DFT results

PBE0-D3(BJ) predicts that gaseous BH2I has a molecular dipole moment of 0.41 D, an ε_HOMO of -7.59 eV, a calculated HOMO–LUMO gap of 5.37 eV, an E_ZPE of 52.8 kJ mol⁻¹, a standard absolute molar entropy, 298 K of 254 J/(mol K) and a harmonic wavenumber of the strongest infrared band of 1163 cm⁻¹. scalar-relativistic PBE0 gives a neutral Rh atom interacting with a neutral W atom in vacuum (lowest electronic state found, relative to the separate atoms) (remark: not checked against measurements) an interatomic potential at 0.9 Å of 380.9 eV and an interatomic potential at 1 Å of 226.5 eV. HSE06 (relaxed in HSE06) gives low-density amorphous InGaZnO4 (5.53 g/cm³) with one O atom replaced by Cl (at an O site originally bonded to Ga at 1.81 Å, Ga at 1.90 Å, In at 2.14 Å, Fermi level at the conduction band minimum, against ½Cl2 and ½O2) (remark: a learned potential made the glass; not checked against measurements; one site in one model) a charged-state formation energy (q = +1) of 1.67 eV. HSE06 on r2SCAN+rVV10 geometries predicts that antipolar orthorhombic (Pbca) Hf0.5Zr0.5O2 with Al on 18.8% of the cation sites and compensating vacancies on 4.69% of the O sites (stress-free, one quasi-random Hf13Zr13Al6O61 cell) (remark: not checked against measurements) has a highest occupied state relative to that of the ferroelectric Pca2_1 phase (anion alignment) of -0.01 eV and an anion-aligned conduction band edge, with the polar Pca21 phase's conduction band edge as zero of -0.35 eV.